Within DD-PBE0 on HSE06 geometries, a magnesium–vacancy defect pair (Mg_Si–V_C) in 4H-silicon carbide (4H polytype, charge +1, spin 1/2, on the hexagonal site of Si and the quasi-cubic site of C, about C1 symmetry, nucleus: C with 3 Si at 1.85 to 1.86 Å and 1 Mg at 2.21 Å, with the most spin) is found to have an A_iso(¹³C) of 38.8 MHz, an anisotropic ¹³C HFC A_aniso (A∥ = A_iso + 2A_aniso) of 46.3 MHz and an integrated spin magnetization in the atom's Voronoi volume of 0.490 electrons.